Calculated properties

Within DFT-PBEsol, PtNiSi (I4̄m2) is found to have an incompressibility of 209 GPa.
Within PBEsol+D3(BJ), cubic GaAs (110) (8.0 Å thick film) is found to have a conduction band minimum below the vacuum level of 4.05 eV. Experimentally, it has an electron affinity of 4.07 eV (single crystal, (110) face, photoelectric threshold minus gap).
A 2D sheet of 1T-CoTe₂ (1-layer) was studied in LDA (VWN), where its density of electronic states g(E) within roughly 0.2 eV on either side of the Fermi level equals 0.649 states/eV per atom.
ScAuGe (110) (F4̄3m) (4.4 Å thick film) was studied in DFT-PBE, where its mean NN distance equals 2.657 angstrom, its slab thickness between the outermost nuclei equals 2.534 angstrom and its minimum distance between any two atoms equals 2.608 angstrom.
Within DFT-r2SCAN, a 2D sheet of TaNbMo₂S₈ is found to have a density of electronic states g(E) within roughly 0.4 eV on either side of the Fermi level of 0.410 states/eV per atom.
Within DFT-PBEsol, a 2D sheet of BiSbI₆ is found to have a mean NN distance of 3.021 angstrom, a thickness d from the bottommost to the topmost atom of 3.571 angstrom, a unit cell dimension a of 7.507 angstrom, a mean bond length at the Bi site for 6-fold coordination of 3.071 angstrom and a mean bond length at the Sb site for 6-fold coordination of 3.014 angstrom.
Within DFT-PBE, Ni₃Sn₄ (001) (C2/m) (5.0 Å thick film) is found to have a work function of 4.45 eV.
MoGeSi (100) (I4mm) (8.2 Å thick film) was studied in DFT-PBE, where its work function equals 4.71 eV.
A sheet of TeSeO6 (C2) (1 layer) was studied in r2SCAN+D4, where its conduction band minimum below the vacuum level equals 6.38 eV.
Within r2SCAN+rVV10, the point defect Ni_Zn (site 2 of 2) in CdZn₂O₃ (P2₁) (on 1 of 8 sublattice sites) is found to have a total spin magnetic moment of the cell of 2.042 μB and a maximum local spin moment of 1.606 μB.
The point defect N_O (next to 3 Mg and 1 Zn) in MgZnO₂ (P3m1) (8.33% N-doped, under +0.8% (0001) epitaxial strain) was studied in DFT-PBE, where its unit cell dimension a equals 3.326 angstrom, its c-axis lattice parameter equals 5.216 angstrom, its mean dopant-site bond length (CN = 4) equals 2.034 angstrom and its volume change per atom equals 1.011 %.
A 2D sheet of Pt₂SSeTe₂ (P3m1) (1-layer) was studied in DFT-PBEsol (remark: doubtful), where its conduction band minimum below the vacuum level equals 4.78 eV.